Relaxed structures from a DFT study of these cases:
- C on O's site with added H near the interface of amorphous SiO2 on amorphous InGaZnO4
- C on O's site near the interface of amorphous SiO2 on amorphous InGaZnO4

They can include metastable forms and reference structures, such as a clean host or a free molecule. Learned potentials proposed many of the starting structures, and made any amorphous part.

A periodic cell (CGa20HIn20O149Si35Zn20, net moment 1 μB), relaxed in r2SCAN:
246
Lattice="11 0 0 0 11 0 0 0 26.3236" pbc="T T T"
O 6.874 4.542 0.025
O 7.629 9.961 0.146
Si 9.326 10.08 0.09
O 4.748 10.29 0.089
O 9.755 0.551 0.448
O 6.72 1.887 0.419
O 1.55 7.471 0.529
Zn 8.842 2.15 0.642
O 4.636 3.748 0.597
Zn 0.447 5.783 0.608
Ga 6.295 0.146 0.737
O 2.159 2.494 0.749
O 2.094 10.417 0.826
In 5.407 5.802 0.948
O 9.542 6.03 1.008
O 6.633 7.487 1.173
O 10.006 9.033 1.157
In 8.635 7.583 1.91
Ga 0.943 8.727 1.906
Zn 3.014 3.876 1.993
In 1.92 0.997 2.22
O 9.067 3.239 2.209
O 1.082 4.733 2.204
O 6.095 10.771 2.501
O 4.33 5.403 2.701
Zn 4.659 9.365 2.715
O 2.746 8.453 2.836
Ga 10.717 3.61 2.885
O 10.984 7.481 3.086
O 6.035 2.839 3.174
O 0.761 10.24 3.156
O 0.471 2.011 3.341
O 3.545 10.924 3.33
O 3.17 2.532 3.451
Zn 7.892 2.486 3.508
O 8.187 8.546 3.691
Ga 5.596 4.51 3.794
Zn 3.698 6.994 3.762
O 7.058 5.63 3.918
Zn 0.829 5.916 3.914
Zn 7.441 10.289 3.885
In 5.07 1.199 4.016
Ga 2.282 9.834 4.159
O 8.588 0.824 4.253
O 5.173 8.214 4.274
O 10.404 4.53 4.52
In 10.675 0.61 4.683
In 9.992 8.181 4.796
O 2.451 6.132 4.939
Zn 6.867 7.398 4.897
Ga 2.606 2.208 5.184
O 6.195 10.885 5.295
O 1.793 0.561 5.406
In 8.443 4.938 5.386
O 4.816 4.586 5.457
O 7.329 3.152 5.586
O 2.698 9.004 5.712
O 10.597 9.839 5.779
O 4.307 1.885 5.929
O 8.633 6.954 5.867
Zn 5.067 9.306 5.985
O 0.227 7 6.102
O 10.13 1.878 6.314
O 1.919 3.558 6.282
Ga 3.206 4.987 6.285
In 7.954 1.237 6.378
Zn 10.919 3.663 6.357
Ga 1.926 7.527 6.522
Ga 5.682 3.51 6.747
O 6.262 7.942 6.951
O 9.478 4.765 7.3
In 2.074 10.489 7.26
O 3.059 6.393 7.444
Ga 10.035 6.624 7.51
O 8.214 10.511 7.495
O 6.197 1.842 7.644
O 4.298 10.145 7.589
Ga 4.585 0.961 7.679
O 6.635 4.911 7.678
Zn 10.087 9.831 7.666
O 4.055 3.914 7.891
Ga 7.556 8.841 7.899
O 2.825 1.266 8.24
O 1.611 8.616 8.175
Zn 10.412 1.658 8.327
O 9.251 8.123 8.297
O 0.393 0.014 8.428
Ga 2.442 3.045 8.426
Zn 5.717 6.616 8.38
O 8.543 2.199 8.504
Ga 8.012 4.022 8.609
O 0.601 3.255 8.7
O 0.397 6.149 8.767
In 2.327 6.944 9.398
Ga 6.91 1.434 9.479
O 4.388 7.641 9.482
O 6.884 9.095 9.613
O 5.125 0.696 9.71
Ga 10.816 4.657 9.654
Zn 4.899 4.111 9.816
In 4.804 9.608 9.787
O 6.684 3.297 9.93
O 8.979 4.927 9.93
Zn 0.97 9.621 9.947
O 3.182 3.061 10.219
O 6.328 6.154 10.434
O 3.563 5.562 10.565
O 2.862 10.132 10.732
O 10.307 10.304 10.702
In 3.163 1.142 10.894
In 8.433 9.451 10.938
O 7.763 0.677 10.985
O 1.451 8.003 11.075
Ga 7.983 5.911 11.205
O 9.844 2.6 11.314
O 0.651 4.964 11.264
Ga 4.804 6.776 11.311
Ga 10.537 0.907 11.615
Zn 2.484 4.268 11.551
O 9.058 7.345 11.61
O 1.26 1.551 11.841
In 7.829 2.768 11.785
O 4.743 8.533 12.044
O 5.754 2.532 12.287
In 0.225 6.857 12.319
Zn 10.828 3.759 12.598
O 7.616 4.731 12.581
In 2.662 9.003 12.729
O 7.556 9.306 12.877
O 3.636 1.17 12.977
O 4.569 5.763 13.087
O 9.889 0.079 13.208
Zn 7.876 0.228 13.325
O 2.218 6.942 13.42
Si 5.14 1.565 13.481
O 2.446 4.225 13.45
O 10.623 8.51 13.486
O 5.933 0.137 13.571
O 10.401 5.408 13.586
Zn 8.687 7.905 13.628
Ga 5.7 9.212 13.57
In 5.918 4.247 13.729
O 1.366 10.423 13.797
In 1.807 1.661 13.937
O 8.211 2.09 13.874
Si 3.099 5.657 13.905
Si 10.813 10 14.032
O 10.87 2.558 14.108
O 3.927 9.422 14.478
O 5.19 2.57 14.73
O 6.073 7.821 14.692
Si 9.433 2.518 14.875
Si 9.785 5.45 15.104
C 8.608 6.799 15.203
O 9.079 4.007 15.398
O 6.315 5.303 15.514
O 3.396 5.658 15.508
O 10.217 10.056 15.551
Si 6.899 6.893 15.692
O 2.227 2.056 15.854
O 0.051 5.575 16.116
Si 3.978 9.772 16.072
O 9.585 1.54 16.153
H 5.998 4.786 16.277
O 5.299 10.69 16.269
O 2.684 10.575 16.611
O 7.824 10.702 16.608
Si 9.418 10.998 16.598
Si 3.505 5.117 17.03
Si 2.455 1.117 17.113
O 4.568 3.883 17.068
O 4.181 8.51 17.05
O 6.525 7.226 17.231
Si 6.434 0.206 17.278
O 6.309 1.821 17.419
O 2.043 4.751 17.618
Si 0.548 5.399 17.619
Si 5.098 7.527 17.936
O 3.746 1.568 18.006
Si 4.984 2.592 17.961
O 4.207 6.184 18.035
O 1.21 1.178 18.14
O 10.004 10.749 18.075
O 0.616 6.894 18.258
O 10.536 4.486 18.504
O 6.27 10.588 18.771
Si 10.922 0.732 18.977
O 9.996 2.015 19.34
O 5.362 3.135 19.444
O 5.548 8.131 19.379
O 2.559 8.09 19.647
Si 1.125 7.331 19.714
Si 10.293 3.532 19.786
Si 5.717 9.652 19.954
O 0.38 10.979 20.32
O 3.089 3.979 20.44
O 0.093 8.35 20.44
O 4.209 10.004 20.451
O 1.305 5.998 20.602
O 0.619 3.479 20.701
Si 4.672 3.864 20.693
O 9.078 4.092 20.727
O 5.203 5.385 20.881
Si 3.245 8.803 20.941
Si 1.742 4.538 21.11
Si 0.53 9.689 21.263
O 6.628 9.79 21.277
O 3.996 7.655 21.818
O 2.052 9.482 21.788
O 4.939 3.027 22.047
Si 4.975 6.406 22.113
Si 8.794 3.94 22.312
O 6.448 6.948 22.451
O 7.517 2.994 22.568
O 10.657 9.899 22.58
O 1.912 4.673 22.706
Si 6.637 10.352 22.817
O 5.976 0.827 22.912
O 8.857 8.029 22.87
Si 6.068 2.424 23.027
O 10.136 3.405 23.035
O 8.504 5.386 23.055
O 8.206 10.583 23.175
Si 7.821 6.863 23.253
O 4.359 5.54 23.365
Si 9.361 9.489 23.403
Si 2.903 5.037 23.916
O 5.956 9.34 23.854
O 5.75 2.895 24.547
Si 10.557 3.419 24.605
O 2.34 6.332 24.729
O 0.727 2.332 24.846
O 2.955 3.681 24.816
O 7.554 6.914 24.862
O 9.733 9.456 24.968
O 2.984 0.906 25.146
O 2.832 9.07 25.092
O 10.896 4.912 25.194
O 9.123 3.154 25.358
Si 2.237 2.351 25.455
In 8.698 5.254 25.657
Si 2.744 7.556 25.715
In 6.155 8.448 25.656
Si 3.149 10.458 25.915
Si 5.939 3.206 26.121
O 4.297 7.254 26.192

A periodic cell (CGa20HIn20O149Si35Zn20, net moment 1 μB), relaxed in r2SCAN:
246
Lattice="11 0 0 0 11 0 0 0 26.3236" pbc="T T T"
O 6.886 4.548 0.008
Si 9.325 10.083 0.096
O 4.754 10.297 0.081
O 7.631 9.967 0.164
O 9.763 0.556 0.437
O 6.732 1.895 0.411
O 1.558 7.48 0.515
Zn 8.851 2.159 0.62
O 4.65 3.753 0.581
Zn 0.453 5.792 0.594
Ga 6.297 0.158 0.73
O 2.173 2.508 0.738
O 2.101 10.427 0.817
In 5.412 5.806 0.924
O 9.546 6.039 0.988
O 6.635 7.491 1.161
O 10.011 9.044 1.169
In 8.633 7.586 1.895
Ga 0.947 8.732 1.894
Zn 3.023 3.885 1.983
In 1.925 1.008 2.206
O 9.076 3.24 2.197
O 1.09 4.743 2.197
O 6.092 10.794 2.498
O 4.334 5.414 2.685
Zn 4.661 9.381 2.693
O 2.753 8.462 2.824
Ga 10.725 3.616 2.869
O 0 7.483 3.078
O 6.043 2.851 3.17
O 0.766 10.247 3.151
O 0.482 2.019 3.333
O 3.547 10.94 3.322
O 3.178 2.547 3.455
Zn 7.897 2.486 3.491
Zn 3.709 7.006 3.749
O 8.195 8.559 3.677
Ga 5.599 4.523 3.779
O 7.059 5.642 3.905
Zn 0.84 5.92 3.912
Zn 7.447 10.303 3.864
In 5.066 1.22 4.015
Ga 2.29 9.842 4.144
O 8.595 0.835 4.247
O 5.179 8.236 4.255
O 10.409 4.532 4.506
In 10.681 0.616 4.672
In 10.006 8.187 4.78
O 2.464 6.145 4.944
Zn 6.881 7.42 4.871
Ga 2.601 2.218 5.186
O 6.21 10.915 5.284
O 1.792 0.571 5.412
O 4.823 4.593 5.446
In 8.447 4.937 5.359
O 7.329 3.156 5.595
O 2.706 9.023 5.699
O 8.652 6.95 5.84
O 10.564 9.853 5.774
O 4.301 1.897 5.944
Zn 5.082 9.352 5.962
O 0.26 7.01 6.086
O 10.138 1.871 6.313
O 1.905 3.578 6.27
Zn 10.909 3.66 6.341
Ga 3.21 4.981 6.276
In 7.954 1.227 6.376
Ga 1.969 7.532 6.507
Ga 5.675 3.503 6.737
O 6.26 7.969 6.906
O 9.474 4.768 7.282
In 2.074 10.491 7.262
O 3.227 6.453 7.405
Ga 10.052 6.619 7.477
O 8.168 10.504 7.537
O 6.188 1.851 7.646
O 4.291 10.15 7.582
Ga 4.577 0.962 7.708
O 6.569 4.912 7.712
Zn 10.051 9.835 7.656
O 4.032 3.946 7.885
Ga 7.543 8.801 7.945
Zn 5.384 6.619 8.087
O 1.629 8.6 8.153
O 2.813 1.278 8.272
Zn 10.419 1.658 8.325
O 9.259 8.103 8.272
O 0.381 10.992 8.425
O 8.547 2.223 8.477
Ga 2.458 3.069 8.464
Ga 7.991 4.039 8.61
O 0.61 3.242 8.74
O 0.454 6.119 8.705
Ga 6.921 1.443 9.444
In 2.329 6.981 9.403
O 4.412 7.632 9.485
Ga 10.821 4.676 9.641
O 5.125 0.686 9.704
O 6.901 9.044 9.668
In 4.824 9.595 9.82
Zn 4.968 4.201 9.851
O 8.98 4.984 9.888
O 6.717 3.279 9.983
Zn 0.942 9.641 9.961
O 3.245 3.083 10.235
O 3.497 5.603 10.573
O 6.248 5.974 10.582
O 2.848 10.124 10.717
O 10.303 10.358 10.735
In 3.12 1.141 10.846
O 7.729 0.686 10.941
In 8.404 9.564 11.007
Ga 7.974 5.984 11.12
O 1.411 8.017 11.074
O 0.626 4.982 11.265
O 9.799 2.617 11.383
Ga 4.777 6.738 11.378
Zn 2.481 4.271 11.547
O 9.033 7.38 11.622
Ga 10.534 0.939 11.678
O 1.252 1.617 11.851
In 7.788 2.675 11.858
O 4.734 8.521 12.037
In 0.186 6.864 12.328
O 5.788 2.659 12.483
Zn 10.911 3.738 12.615
O 7.736 4.777 12.621
In 2.646 8.994 12.729
O 3.638 1.16 12.905
O 7.588 9.363 12.947
O 4.502 5.673 13.1
H 8.524 4.941 13.18
O 9.882 0.088 13.261
O 2.17 6.915 13.416
O 5.93 0.136 13.547
Si 5.103 1.538 13.51
O 2.345 4.197 13.454
O 10.641 8.527 13.497
O 10.288 5.385 13.573
Ga 5.696 9.193 13.578
Zn 7.892 0.193 13.67
Zn 8.68 7.943 13.684
O 1.384 10.448 13.768
Si 3.038 5.623 13.916
In 1.86 1.697 13.962
O 8.22 2.1 13.983
O 10.89 2.551 14.125
In 5.777 4.196 14.081
Si 10.844 10.012 14.051
O 3.925 9.388 14.465
O 6.112 7.771 14.602
O 4.997 2.414 14.837
Si 9.486 2.534 14.944
Si 9.817 5.483 15.167
C 8.644 6.823 15.242
O 9.142 4.024 15.457
O 3.366 5.606 15.504
O 6.362 5.301 15.589
O 10.288 10.069 15.586
Si 6.893 6.82 15.657
O 2.142 2.015 15.915
O 0.143 5.6 16.087
Si 3.981 9.717 16.069
O 9.664 1.551 16.21
O 5.329 10.602 16.25
O 7.852 10.74 16.484
Si 9.456 0.003 16.616
O 2.685 10.532 16.575
Si 3.551 5.091 17.036
O 4.149 8.456 17.049
Si 2.451 1.05 17.14
O 4.444 3.765 17.063
Si 6.459 0.168 17.236
O 6.574 7.363 17.162
O 6.301 1.772 17.396
Si 0.582 5.441 17.621
O 2.076 4.825 17.671
Si 4.966 2.535 17.943
Si 5.154 7.509 17.898
O 3.766 1.455 18.017
O 4.32 6.133 18.008
O 9.951 10.74 18.121
O 1.227 1.056 18.198
O 0.587 6.937 18.259
O 10.548 4.516 18.471
O 6.378 10.524 18.723
Si 10.896 0.718 19.013
O 10.009 2.043 19.307
O 5.36 3.09 19.423
O 5.577 8.1 19.363
O 2.574 8.111 19.609
Si 1.141 7.353 19.704
Si 10.304 3.56 19.753
Si 5.778 9.621 19.914
O 0.28 0 20.399
O 3.104 3.964 20.44
O 4.269 10.008 20.389
O 0.125 8.361 20.465
O 1.345 6.013 20.576
O 0.628 3.502 20.671
Si 4.69 3.846 20.666
O 9.095 4.115 20.708
O 5.22 5.37 20.854
Si 3.286 8.825 20.886
Si 1.759 4.548 21.087
Si 0.558 9.697 21.292
O 6.669 9.778 21.251
O 2.111 9.541 21.734
O 4.015 7.665 21.773
O 4.965 3.023 22.031
Si 4.984 6.407 22.069
Si 8.814 3.95 22.291
O 6.457 6.946 22.422
O 7.543 2.999 22.55
O 1.91 4.683 22.689
O 10.749 9.833 22.662
Si 6.691 10.353 22.783
O 6.026 0.826 22.889
O 8.87 8.023 22.859
Si 6.096 2.424 23.005
O 10.157 3.418 23.017
O 8.515 5.389 23.051
O 8.268 10.585 23.125
Si 7.823 6.865 23.233
O 4.36 5.554 23.33
Si 9.392 9.47 23.405
O 6.018 9.351 23.837
Si 2.91 5.048 23.889
O 5.772 2.89 24.529
Si 10.572 3.43 24.588
O 2.349 6.342 24.712
O 0.741 2.343 24.837
O 2.968 3.695 24.799
O 7.549 6.915 24.843
O 9.707 9.43 24.984
O 2.997 0.918 25.14
O 2.839 9.081 25.08
O 10.908 4.921 25.183
O 9.137 3.163 25.34
Si 2.252 2.366 25.441
In 8.707 5.264 25.628
In 6.17 8.455 25.639
Si 2.752 7.565 25.698
Si 3.156 10.468 25.904
Si 5.952 3.212 26.101
O 4.305 7.266 26.176

A periodic cell (CGa20HIn20O149Si35Zn20, net moment 1 μB), relaxed in r2SCAN:
246
Lattice="11 0 0 0 11 0 0 0 26.3236" pbc="T T T"
Si 9.325 10.084 0.106
O 4.763 10.298 0.06
O 7.632 9.971 0.17
O 6.732 1.895 0.414
O 9.768 0.554 0.451
O 1.553 7.481 0.516
Zn 8.851 2.155 0.624
O 4.651 3.753 0.573
Zn 0.454 5.787 0.593
Ga 6.293 0.158 0.733
O 2.174 2.509 0.73
O 2.113 10.434 0.811
In 5.413 5.802 0.928
O 9.547 6.034 0.988
O 6.638 7.484 1.163
O 10.006 9.037 1.173
In 8.632 7.576 1.902
Ga 0.932 8.722 1.902
Zn 3.014 3.883 1.979
In 1.913 1.006 2.199
O 9.058 3.246 2.195
O 1.076 4.738 2.197
O 6.075 10.78 2.496
O 4.324 5.407 2.682
Zn 4.641 9.373 2.709
O 2.732 8.457 2.83
Ga 10.706 3.618 2.872
O 10.976 7.476 3.082
O 0.75 10.245 3.137
O 6.02 2.845 3.167
O 0.461 2.016 3.322
O 3.53 10.929 3.327
O 3.156 2.537 3.438
Zn 7.876 2.49 3.483
Zn 3.685 6.994 3.748
O 8.174 8.547 3.681
Ga 5.581 4.516 3.787
O 7.043 5.634 3.914
Zn 0.82 5.913 3.909
Zn 7.424 10.29 3.873
In 5.055 1.205 4.009
O 8.569 0.831 4.236
Ga 2.264 9.841 4.15
O 5.156 8.219 4.268
O 10.387 4.53 4.512
In 10.656 0.615 4.659
In 9.978 8.182 4.784
O 2.44 6.138 4.933
Zn 6.851 7.403 4.889
Ga 2.58 2.21 5.168
O 6.183 10.89 5.287
O 1.766 0.563 5.391
O 4.795 4.59 5.449
In 8.428 4.94 5.381
O 7.307 3.16 5.584
O 2.664 9.01 5.706
O 10.581 9.845 5.763
O 4.278 1.886 5.913
O 8.619 6.958 5.859
Zn 5.053 9.311 5.977
O 0.212 7.007 6.095
O 10.117 1.868 6.306
O 1.895 3.562 6.268
Zn 10.896 3.656 6.347
Ga 3.185 4.988 6.28
In 7.936 1.242 6.363
Ga 1.911 7.527 6.516
Ga 5.661 3.52 6.742
O 6.24 7.941 6.946
In 2.021 10.489 7.247
O 9.469 4.777 7.298
O 3.029 6.388 7.444
Ga 10.015 6.635 7.497
O 8.183 10.514 7.487
O 6.155 1.839 7.621
Zn 10.051 9.831 7.637
O 4.266 10.142 7.572
Ga 4.534 0.962 7.658
O 6.615 4.924 7.671
O 4.03 3.91 7.886
Ga 7.532 8.839 7.894
O 2.771 1.263 8.2
O 1.594 8.621 8.179
Zn 10.371 1.656 8.334
O 9.23 8.128 8.287
O 0.338 0.001 8.447
Ga 2.417 3.039 8.417
Zn 5.699 6.614 8.388
O 8.508 2.226 8.463
Ga 7.983 4.035 8.608
O 0.574 3.252 8.691
O 0.378 6.173 8.768
Ga 6.843 1.472 9.423
In 2.311 6.959 9.401
O 4.372 7.626 9.485
Ga 10.799 4.669 9.616
O 6.853 9.089 9.605
O 5.054 0.706 9.688
Zn 4.86 4.101 9.829
In 4.767 9.605 9.755
O 6.647 3.311 9.928
O 8.97 4.916 9.928
Zn 0.933 9.638 9.946
O 3.151 3.041 10.211
O 6.323 6.152 10.456
O 3.52 5.559 10.569
O 2.826 10.12 10.72
O 10.319 10.311 10.82
O 7.684 0.697 10.875
In 3.142 1.128 10.923
In 8.363 9.634 10.907
O 1.372 8.009 11.095
Ga 7.967 5.848 11.228
O 0.595 4.931 11.257
Ga 4.795 6.73 11.346
O 9.781 2.509 11.379
Zn 2.426 4.255 11.525
O 9.026 7.307 11.695
Ga 10.581 0.887 11.769
In 7.763 2.682 11.824
O 1.27 1.616 11.906
O 4.715 8.524 12.021
O 5.74 2.542 12.338
In 0.166 6.821 12.292
Zn 10.696 3.75 12.576
O 7.646 4.663 12.603
In 2.658 8.951 12.714
O 7.543 9.418 12.824
O 3.626 1.149 12.998
O 4.573 5.687 13.066
O 9.895 10.985 13.334
O 2.449 4.151 13.447
O 2.212 6.858 13.361
Si 5.124 1.568 13.505
Zn 8.291 7.796 13.518
Ga 5.659 9.231 13.535
O 5.918 0.141 13.623
O 10.425 5.391 13.608
Zn 7.887 0.173 13.681
O 1.404 10.358 13.732
O 10.734 8.399 13.847
In 6.002 4.254 13.947
Si 3.119 5.604 13.887
In 1.919 1.97 13.965
O 8.219 2.059 13.982
O 10.858 2.557 14.108
Si 10.906 10.025 14.177
O 6.3 7.743 14.406
H 10.165 7.923 14.533
O 3.956 9.308 14.491
O 5.121 2.54 14.769
Si 9.462 2.532 14.943
Si 9.833 5.452 15.138
C 8.729 6.871 15.198
O 9.117 4.026 15.447
O 3.401 5.624 15.481
O 6.368 5.346 15.579
Si 6.949 6.83 15.621
O 10.375 10.101 15.707
O 2.132 2.063 15.947
O 0.121 5.586 16.114
Si 3.98 9.718 16.076
O 9.662 1.575 16.231
O 5.338 10.583 16.266
O 2.684 10.559 16.53
O 7.869 10.74 16.483
Si 9.461 0.039 16.672
Si 3.595 5.103 17.009
Si 2.447 1.061 17.139
O 4.439 3.749 17.057
O 6.577 7.499 17.054
O 4.119 8.472 17.083
Si 6.472 0.164 17.238
O 6.3 1.765 17.389
Si 0.605 5.457 17.631
O 2.118 4.888 17.663
Si 4.967 2.529 17.94
Si 5.184 7.536 17.868
O 3.767 1.445 18.018
O 4.417 6.127 17.963
O 1.219 1.032 18.193
O 9.91 10.776 18.188
O 0.586 6.959 18.26
O 10.595 4.522 18.497
O 6.409 10.529 18.728
Si 10.904 0.733 19.051
O 10.03 2.064 19.34
O 5.638 8.092 19.335
O 5.364 3.083 19.42
O 2.592 8.099 19.61
Si 1.149 7.364 19.706
Si 10.331 3.579 19.782
Si 5.815 9.611 19.91
O 0.313 0.022 20.432
O 3.121 3.994 20.432
O 4.3 9.984 20.374
O 0.145 8.385 20.465
O 1.335 6.02 20.574
O 0.652 3.505 20.701
Si 4.703 3.843 20.665
O 9.116 4.144 20.721
O 5.256 5.358 20.864
Si 3.311 8.813 20.883
Si 1.777 4.565 21.094
O 6.698 9.765 21.25
Si 0.589 9.706 21.31
O 2.145 9.538 21.736
O 4.041 7.651 21.764
O 4.961 3.011 22.028
Si 5.013 6.398 22.076
Si 8.821 3.962 22.3
O 6.482 6.948 22.423
O 7.541 3.018 22.54
O 1.934 4.708 22.691
O 10.784 9.827 22.683
Si 6.721 10.351 22.779
O 6.052 0.823 22.871
O 8.894 8.025 22.865
Si 6.103 2.421 22.999
O 10.158 3.413 23.021
O 8.53 5.394 23.073
O 8.298 10.59 23.112
Si 7.842 6.875 23.245
O 4.386 5.554 23.341
Si 9.416 9.473 23.413
O 6.052 9.35 23.836
Si 2.931 5.053 23.897
O 5.778 2.877 24.525
Si 10.577 3.425 24.592
O 2.366 6.341 24.722
O 0.748 2.339 24.828
O 2.978 3.692 24.793
O 7.561 6.927 24.852
O 9.713 9.438 24.992
O 3.005 0.92 25.129
O 2.842 9.081 25.078
O 10.915 4.918 25.183
O 9.144 3.157 25.345
Si 2.259 2.365 25.435
In 8.711 5.26 25.629
In 6.173 8.46 25.647
Si 2.755 7.569 25.708
Si 3.162 10.471 25.897
Si 5.954 3.209 26.096
O 4.307 7.274 26.192
O 6.886 4.547 26.32

A periodic cell (CGa20HIn20O149Si35Zn20, charge +5), relaxed in r2SCAN:
246
Lattice="11 0 0 0 11 0 0 0 26.3236" pbc="T T T"
Si 9.224 10.117 0.176
O 7.555 10.051 0.251
O 6.574 1.892 0.397
O 4.464 10.289 0.373
Zn 0.397 5.718 0.515
O 1.477 7.401 0.561
Ga 6.134 0.168 0.73
O 9.747 0.576 0.692
Zn 8.574 2.156 0.711
O 1.856 2.402 0.731
O 4.475 3.707 0.659
O 1.675 10.323 0.701
In 5.346 5.765 0.93
O 9.507 5.926 1.087
O 6.679 7.402 1.235
O 9.9 9.021 1.179
In 0.69 0.921 1.644
Ga 0.758 8.73 1.813
Zn 2.789 3.715 1.899
In 8.658 7.511 2.023
O 0.966 4.77 2.213
O 8.956 3.19 2.268
Zn 4.324 9.677 2.361
O 6.026 10.991 2.531
O 4.325 5.58 2.704
O 2.403 8.658 2.76
Ga 10.544 3.75 2.922
O 3.314 0.211 3.109
O 10.714 7.565 3.138
O 0.424 10.376 3.14
O 6.025 3.044 3.177
O 0.407 2.16 3.358
Zn 3.429 7.151 3.366
O 3.299 3.098 3.634
In 4.858 1.437 3.713
Zn 7.817 2.652 3.688
Ga 5.439 4.633 3.835
Zn 0.639 6.006 3.811
O 4.891 8.429 3.763
O 8.069 8.632 3.811
O 7.016 5.721 4.035
Ga 2.103 10.154 3.973
Zn 7.243 10.425 3.953
Zn 6.461 7.524 4.287
O 8.471 0.89 4.392
O 10.187 4.705 4.554
In 10.6 0.72 4.699
O 2.307 6.324 4.761
In 9.898 8.352 4.904
Ga 2.494 2.373 5.067
O 5.72 0.001 5.232
O 1.767 0.729 5.371
O 2.595 9.203 5.507
O 7.307 3.261 5.644
O 4.819 4.87 5.585
Zn 4.664 9.24 5.558
In 8.177 5.241 5.7
O 4.293 2.173 5.841
O 10.74 9.945 5.853
Ga 3.033 5.115 5.975
O 0.178 7.081 6.127
Zn 10.838 3.843 6.239
O 1.88 3.68 6.316
Ga 1.907 7.676 6.293
O 10.229 1.996 6.355
O 8.619 7.338 6.437
O 5.917 7.852 6.35
In 8.087 1.414 6.455
Ga 5.6 3.515 6.741
Ga 4.891 0.726 6.83
O 8.12 10.328 6.991
Ga 7.405 8.624 7.15
O 3.104 6.498 7.223
In 1.975 10.619 7.178
O 9.495 4.916 7.378
O 4.277 10.1 7.378
Zn 5.196 6.41 7.535
O 6.198 1.766 7.622
O 6.715 4.949 7.622
Zn 9.922 9.912 7.635
Ga 10.201 6.74 7.68
O 4.168 4.013 8.032
O 1.673 8.684 7.999
O 2.963 1.239 8.19
Zn 10.533 1.771 8.353
O 8.602 2.239 8.432
Ga 2.581 3.037 8.385
O 0.256 10.992 8.51
Ga 8.123 4.09 8.618
O 0.573 6.047 8.806
O 9.793 8.265 8.752
O 0.772 3.192 8.89
O 6.941 8.747 8.945
In 2.32 7.122 9.223
In 5.035 9.467 9.241
O 4.467 7.244 9.333
Ga 6.955 1.44 9.418
Zn 5.017 3.87 9.824
Zn 1.049 9.733 9.818
O 5.484 0.431 9.941
Ga 0.104 4.607 9.875
O 6.842 3.297 9.956
O 9.202 4.713 10.08
O 3.247 9.804 10.211
O 3.285 2.959 10.287
In 8.486 8.322 10.321
In 3.393 0.884 10.365
O 8.181 0.904 10.763
O 7.105 6.758 10.826
Ga 5.293 6.818 10.926
O 1.509 8.138 10.976
O 1.337 0.155 11.151
O 1.181 5.098 11.323
O 4.759 5.135 11.352
Ga 8.395 5.66 11.508
O 10.329 2.832 11.606
In 8.194 2.764 11.675
Zn 2.852 4.101 11.793
O 9.601 6.984 11.762
Ga 0.442 1.446 11.918
O 4.949 8.395 11.912
O 8.062 9.205 12.159
In 2.91 9.231 12.284
In 0.615 6.985 12.442
Zn 8.136 0.092 12.494
O 3.798 0.405 12.55
O 5.687 2.389 12.473
O 7.614 4.488 12.626
O 1.758 2.485 12.787
Ga 6.343 9.071 12.842
Zn 0.443 3.935 12.88
Si 5.193 1.033 13.161
In 5.6 4.363 13.208
O 6.271 10.852 13.257
O 2.619 7.212 13.368
O 10.603 8.828 13.39
O 8.357 1.687 13.617
O 3.487 4.589 13.61
O 10.709 0.761 13.733
Zn 8.915 7.799 13.707
O 0.43 5.534 13.926
O 1.719 10.201 13.949
Si 0.106 10.107 14.223
In 2.488 1.205 14.255
Si 3.388 6.09 14.263
O 5.054 6.441 14.258
O 6.923 8.219 14.366
Si 9.65 1.922 14.549
O 10.052 3.504 14.494
O 8.924 6.084 14.534
O 4.663 1.448 14.692
Si 10.171 5.182 14.915
O 4.408 8.806 15.125
Si 5.638 7.681 15.195
H 5.002 0.879 15.438
C 6.692 4.142 15.351
O 10.28 10.03 15.619
O 3.073 5.984 15.838
O 1.859 1.994 15.977
O 9.625 1.464 16.077
O 7.38 4.151 16.232
O 10.681 5.298 16.398
Si 4.049 9.698 16.485
O 2.745 10.646 16.486
O 5.338 10.688 16.51
O 5.964 7.286 16.712
Si 9.45 10.955 16.701
O 7.851 10.759 16.785
O 4.385 3.873 16.973
Si 2.351 1.113 17.23
Si 3.373 5.146 17.218
Si 6.494 0.249 17.524
O 6.237 1.862 17.482
O 4.003 8.674 17.697
O 1.921 4.709 17.766
Si 0.392 5.293 17.83
O 3.703 1.579 17.975
Si 4.889 2.667 17.977
Si 5.034 7.469 18.076
O 10.06 10.675 18.141
O 4.194 6.107 18.245
O 1.231 1.038 18.346
O 0.458 6.82 18.375
O 10.443 4.365 18.718
O 6.317 10.608 18.983
Si 10.89 0.647 19.143
O 5.899 8.001 19.334
O 9.916 1.9 19.422
O 5.217 3.254 19.427
O 2.457 7.832 19.824
Si 0.953 7.225 19.862
Si 10.195 3.393 19.968
Si 5.786 9.495 20.049
O 4.22 9.711 20.387
O 2.972 4.109 20.463
O 0.314 10.935 20.494
O 0.01 8.332 20.564
Si 4.542 3.893 20.742
O 0.961 5.872 20.733
O 8.927 3.951 20.812
O 0.54 3.312 20.861
O 5.207 5.34 21.03
Si 3.196 8.639 21.026
Si 1.592 4.472 21.209
Si 0.516 9.634 21.405
O 6.574 9.623 21.436
O 2.062 9.434 21.845
O 4.736 2.932 22.021
O 3.95 7.552 21.965
Si 4.947 6.328 22.279
Si 8.625 3.897 22.392
O 7.282 3.073 22.694
O 6.377 6.943 22.666
O 10.693 9.856 22.749
O 1.838 4.618 22.788
O 5.887 0.787 22.862
Si 6.598 10.341 22.908
Si 5.862 2.379 23.035
O 8.808 8.061 22.969
O 9.942 3.281 23.089
O 8.478 5.382 23.096
O 8.176 10.622 23.187
Si 7.822 6.853 23.336
O 4.318 5.425 23.499
Si 9.319 9.529 23.468
Si 2.832 4.96 23.989
O 5.937 9.457 24.082
O 5.45 2.763 24.561
Si 10.418 3.315 24.627
O 0.575 2.198 24.816
O 2.29 6.251 24.82
O 2.818 3.604 24.891
O 7.618 6.901 24.962
O 9.65 9.601 25.049
O 2.763 9.009 25.126
O 2.85 0.839 25.189
O 10.792 4.806 25.198
Si 2.075 2.273 25.432
O 9.015 3.07 25.445
In 8.616 5.178 25.735
In 6.217 8.352 25.726
Si 2.694 7.502 25.76
Si 2.923 10.402 25.96
Si 5.728 3.175 26.087
O 6.691 4.505 26.225
O 4.259 7.267 26.261
